derived from the Bethe-Salpeter equation (on r2SCAN's bands) and from G0W0 with the Bethe-Salpeter equation (from r2SCAN) gives C12H14BN in P1 an ES − 2E_T of 0.27 eV and a lowest triplet exciton energy of 1.08 eV.